Computed values

TiHf4C2N3 [Cm, monoclinic], Zr-for-Hf substitution (site 2 of 4), 1/12 substitution by GGA-PBEsol => ΔE_sub 0.19 eV
NiCu [C2/m], (100) surface, 9.9 Å film by GGA-PBEsol => surface energy σ 2.34 J/m²
Al4AsPSb2 [Pm] by GGA-PBE => lattice parameter a 5.899 Å, unit cell dimension b 4.183 Å, c lattice constant 8.394 Å
CsRbGeF6 [F-43m], neutral O interstitial, 36-atom cell by GGA-PBEsol => calculated max. energy gap near E_F 3.298 eV, calculated energy gap between occupied and unoccupied states 3.298 eV
(11-20)-oriented CdSiNSb surface [P3m1, trigonal], d_slab = 5.9 Å by SevenNet-0 (machine-learned potential) => surface energy σ 0.32 J/m²
(10-10)-oriented wurtzite indium nitride surface [P6_3mc, hexagonal], d_slab = 9.2 Å by PBE+D3 => surface energy σ 1.41 J/m²
(100)-oriented VTaP2 surface [Imm2, orthorhombic], d_slab = 9.6 Å by rVV10 => electronic DOS in a window of about ±0.2 eV centered on the Fermi energy 0.680 states/eV per atom
ZrN (zirconium nitride) [P6_3/mmc, hexagonal], (10-10) surface plane, d_slab = 5.5 Å by r2SCAN meta-GGA => work function Φ 3.64 eV [expt.: ZrN (Fm-3m): work function = 3.9 eV]
Bi2Te3 [R-3m], sheet, 1 layer by PET-OMAD-S+D3(BJ) (machine-learned potential) => formation energy from the elements -0.08 eV/atom
Cu2Ni2Co [I4/mmm, tetragonal] by EAM (force field) => bulk modulus K 154 GPa
HoYN2 [P4/mmm, tetragonal] by GGA-PBE => electronic DOS in a window of about ±0.4 eV centered on the Fermi energy 2.183 states/eV per atom, spin polarization around the Fermi energy -98.28 %, maximum site-projected spin moment 3.864 μB
Cs5Rb6NaO12 [Pmm2] by MACE-MPA-0 (machine-learned potential) => formation energy from the elements -1.11 eV/atom
(010)-oriented ordered NiGe0.5Si0.5 surface [Pmc2_1, orthorhombic], d_slab = 17.2 Å by GGA-PBE => electronic DOS in a window of about ±0.2 eV centered on the Fermi energy 0.441 states/eV per atom
Sn2Cu5Ag [Pmm2, orthorhombic], In-for-Ag substitution, 1/4 substitution by PET-MAD-S 1.6 (machine-learned potential) => ΔE_sub 0.34 eV
PtNiSi2 [Pmn21], neutral Ni vacancy, 32-atom cell by GGA-PBE => electronic DOS in a window of about ±0.4 eV centered on the Fermi energy 0.306 states/eV per atom
(11-20)-oriented Al2CTe surface [R3m, rhombohedral], d_slab = 7.3 Å by GGA-PBEsol => calculated E_g (direct) 0.878 eV